{"formula": "tetragonal LaTiPO", "sg": "No. 129", "xc": "r²SCAN", "La 5d partial density of states at the Fermi level per eV per La atom": 0.19, "La 4f partial density of states at the Fermi level per eV per La atom": 0.046, "Ti 3d partial density of states at the Fermi level per eV per Ti atom": 1.40, "P 3p partial density of states at the Fermi level per eV per P atom": 0.15, "O 2p partial density of states at the Fermi level per eV per O atom": 0.030}
{"formula": "triclinic C12H8Br2HgN4", "sg": "No. 2", "xc": "r2SCAN+rVV10", "electron occupation of the 1s subshell per hydrogen atom": 0.7, "occupied H 1s band center relative to the valence band maximum [eV]": -5.76, "electron occupation of the 4p subshell per bromine atom": 5.5, "occupied Br 4p band center relative to the valence band maximum [eV]": -0.81}
{"formula": "tetragonal Rb2TlMn2Cl7", "sg": "No. 139", "xc": "r2SCAN+U+rVV10", "electron occupation of the 4p subshell per rubidium atom": 6.0, "occupied Rb 4p band center relative to the valence band maximum [eV]": -9.18, "electron occupation of the 6s subshell per thallium atom": 2.0, "occupied Tl 6s band center relative to the valence band maximum [eV]": -3.09, "electron occupation of the 6p subshell per thallium atom": 0.7, "electron occupation of the 3d subshell per manganese atom": 5.2}
{"formula": "monoclinic TaNb2W8", "sg": "No. 12", "xc": "r²SCAN", "elastic stiffness constant C46 [GPa]": 0.7}
{"formula": "Rb3HTe2O8", "sg": "C2/m", "xc": "r²SCAN", "electron effective mass m_n* (density of states) [m_0]": 0.61, "effective DOS N_c (T = 300 K) [cm^-3]": 1.2e+19, "ΔE to next CB [eV]": 1.04, "hole effective mass [m_0]": 13, "valence-band density-of-states effective mass [m_0]": 11, "effective DOS N_v (T = 300 K) [cm^-3]": 8.8e+20}
{"formula": "Ag3BiO4", "sg": "P-43n", "xc": "r²SCAN", "remark": "metallic, and in good metals electrons carry most of the heat", "bulk-to-shear modulus ratio": 10.8, "longitudinal sound velocity [km s⁻¹]": 3.88, "shear wave velocity [km s⁻¹]": 1.11, "Debye sound velocity v_D [km s⁻¹]": 1.27, "Debye temperature (Θ_D) [K]": 155, "minimal lattice thermal conductivity (k_min) [W m⁻¹ K⁻¹]": 0.57}
{"formula": "monoclinic LaEuGe2O7", "sg": "No. 5", "xc": "r²SCAN", "electron effective mass m_n* (density of states) [m_0]": 9.2, "effective DOS N_c (T = 300 K) [cm^-3]": 7e+20, "separation between the lowest conduction band and the next one of the same spin [eV]": 3.66, "separation between the spin-up and spin-down conduction band minima [eV]": 3.39, "hole effective mass [m_0]": 15, "valence-band density-of-states effective mass [m_0]": 11}
{"formula": "monoclinic RbCm(SO4)2", "sg": "No. 13", "xc": "r2SCAN shifted to the HSE06 gap", "static index of refraction (electronic only)": 1.60, "electronic part of the relative permittivity (ε_el)": 2.56, "n(589 nm)": 1.61, "birefringence in the long-wavelength limit": 0.035, "birefringence at 589 nm": 0.036, "ν_d": 86}
{"formula": "tetragonal YAgTe2", "sg": "No. 113", "xc": "r2SCAN+rVV10", "shear modulus [GPa]": 23.0, "Young modulus [GPa]": 59.4, "Poisson's ratio σ": 0.29, "theoretical density [g cm⁻³]": 6.40, "bulk modulus (K) [GPa]": 47.2, "A^U": 0.76, "experiment": "density 6.45 g/cm³ (tetragonal, AgGdTe2 type, X-ray)"}
{"formula": "Cd(HSO4)2", "sg": "P21/c", "xc": "HSE06", "theoretical band gap E_g [eV]": 6.47}
{"formula": "MgVP2O7", "sg": "P-1", "xc": "r2SCAN+U", "total magnetic moment per atom [μ_B/atom]": 0.27}
{"formula": "InGa3O6", "sg": "Cm", "xc": "r²SCAN", "theoretical slope of the minimum direct gap vs. ln(V/V_0) [eV]": -4.35, "bulk modulus (K) [GPa]": 85.5}